First-principles data

1. Bi2TeO6 (Cmce), (131) surface: the study of adsorption in HSE06 (starting from r2SCAN's structures) adsorption energy of H by HSE06 -1.68 eV
2. In2ZrBr6 (I4/m), (101) surface: the study of adsorption in HSE06 (starting from r2SCAN+rVV10's structures) adsorption energy of H by HSE06 1.48 eV